When Se_S (5-fold site) in In3S4 in P-1 (1 in 20) is calculated with HSE06, the mean density of states in a window of roughly ±0.4 eV centred on EF is 0.149 states/eV per atom.
We ran AM05 on I substituting for Te (5-fold site) in Ge2SbTe4 in P-1 (1 in 20) and found that its mean density of states in a window of roughly ±0.4 eV centred on EF is 0.336 states/eV per atom.
We ran r2SCAN+D3(BJ) on neutral V_Ir in CuIrCl6 in C2/m (32-atom cell) and found that its average outward movement of the atoms coordinating the defect site is 0.159 Å and its maximum host-atom displacement is 0.439 Å.
We ran PBEsol on BaAgAlGa2 in C2 and found that its mean density of states in a window of roughly ±0.4 eV centred on EF is 0.419 states/eV per atom.
When the (110) surface of Zr6C3O2 in C2/m (9.4 Å film) is calculated with LDA, the mean density of states in a window of roughly ±0.2 eV centred on EF is 0.569 states/eV per atom.
When rhombohedral BaBiO3 in R-3 is calculated with PBEsol, the mean density of states in a window of roughly ±0.4 eV centred on EF is 0.077 states/eV per atom.
We ran PBEsol on Sr5BiAs2 in I4/mcm and found that its mean density of states in a window of roughly ±0.4 eV centred on EF is 0.312 states/eV per atom.
We ran HSE06 on P_O (2-fold site) in PdHgRh2O6 in Cmmm (1 in 18) and found that its substitution energy is 1.84 eV.
When the (001) face of Ti5Se4 in I4/m (5.1 Å film) is calculated with PBEsol, the workfunction is 3.68 eV.
We ran HSE06 on Ti6CoCu5 in Cmm2 (remark: doubtful: it includes the strain energy of another functional's geometry) and found that its formation energy is -0.06 eV atom⁻¹.
When MnSn4Te5 in I4 is calculated with r2SCAN, the formation energy is -0.30 eV atom⁻¹.
We ran OFR2 on Ir_Fe (next to 8 Fe) in Fe3Si in Fm-3m (1 in 24) and found that its mean density of states in a window of roughly ±0.4 eV centred on EF is 0.852 states/eV per atom, its degree of spin polarisation around EF is 2.26 %, its cell spin magnetic moment is 39.04 μ_B and its maximum atom-resolved spin moment is 2.494 μ_B.